Computed values

vapor-phase abstraction reaction of SiH$_{3}$N(CH$_{3}$)$_{2}$ with oxygen atoms producing SiH$_{2}$N(CH$_{3}$)$_{2}$ and OH
functional: ωB97X-D3(BJ)
O-H distance (new bond, second product): 0.98 Å
second-product Mayer bond order for the newly created O–H bond: 0.99
q$_{Hirshfeld}$(O) in product 2: -0.17 e

InGaZnO$_{4}$ (amorphous, low density, 5.24 g/cm³), O atom (bonded to 1 Ga and 2 Zn; to 1 In, 1 Ga and 1 Zn without the defect; 3.29 Å from the defect) at an O vacancy holding one H (charge -1; as H on metal; the missing O was bonded to 1 In, 1 Ga and 1 Zn; nearest metals In at 1.5 Å, Ga at 1.7 Å, Zn at 1.9 Å, Zn at 3.4 Å and Zn at 3.4 Å)
functional: r2SCAN
remark: not checked against measurements; a learned potential made the glass; metals trap two of the electrons, and in HSE06 such forms are almost never as stable as charge +1; without the cell's charged background, about 0.2 eV higher per unit of positive charge; with the core hole its sign may differ
initial-state contribution to the O 1s binding energy shift from the average over O atoms in the defect-free film: -0.60 eV
initial-state ΔBE(O 1s) vs. the same atom without the defect: -0.19 eV

amorphous Al$_{2}$O$_{3}$ with 7.2 OH/nm², reaction Ru(tmm)(CO)3 → Ru(tmm)(CO)2* + CO (Ru(tmm)(CO)3 = tricarbonyl(trimethylenemethane)ruthenium) at a full inhibitor layer of aniline (bound by aniline + OH* → C6H6N* + H2O; 4.5 per nm²), less one molecule per cell,, slab cell with a surface area of 1.11 nm²
functional: HSE06-D3(BJ)//r2SCAN+rVV10
remark: not checked against measurements; from a constrained structure, not a true saddle; one patch of a glass that a learned potential made; the slab has a lower form
E$_{TS}$ relative to the separated reactants: 3.35 eV
transition-state energy relative to the adsorbed state: 3.89 eV
transition-state energy difference between the inhibited and uninhibited surfaces (inhibited − uninhibited, each at its best site): 2.60 eV

gas-phase reaction Hf(CH3O)(MeCp)2(CH3) → Hf(HCHO)(MeCp)2 + CH4
functional: rev-vdW-DF2//PBE0-D3(BJ)
remark: the same calculation in ωB97M-V missed its lab check on main-group barriers
ΔH‡_298 (single step): 133.6 kJ/mol

A-type La$_{2}$O$_{3}$, diffusion of oxygen-site carbon via oxygen vacancies, path: the lowest for long-range travel within one plane, charge 0
functional: HSE06
remark: not checked against measurements
migration energy ΔE$_{m}$: 1.05 eV

N(CH$_{3}$)$_{2}$ adsorbate on Al$_{3}$Ta(110), Al-terminated
functional: r2SCAN+rVV10//rev-vdW-DF2
remark: the same calculation in rev-vdW-DF2 missed its lab check
formation energy relative to CH$_{4}$(g), NH$_{3}$(g) and H$_{2}$(g): 0.83 eV

amorphous In$_{2}$O$_{3}$, In atom (bonded to 5 O; 2.82 Å from the defect) at interstitial H (charge -1; as a hydroxyl; nearest metals In at 2.5 Å, In at 2.5 Å, In at 2.6 Å, In at 2.8 Å and In at 2.8 Å)
functional: r2SCAN
remark: such values missed their lab check, which had only other elements; a learned potential made the glass; it may ionize in a larger cell; metals trap two of the electrons, and in HSE06 such forms are almost never as stable as charge +1; includes a lasting rearrangement of the glass
¹¹⁵In NMR quadrupolar coupling parameter C_Q: 126 MHz
EFG asymmetry parameter η: 0.52

gas-phase reaction Mo(OMe)6 + H2O → Mo(OH)(OMe)5 + MeOH
functional: r2SCAN-D4//PBE0-D3(BJ)
remark: not checked against measurements
ΔH(298 K) of reaction: 18.8 kJ/mol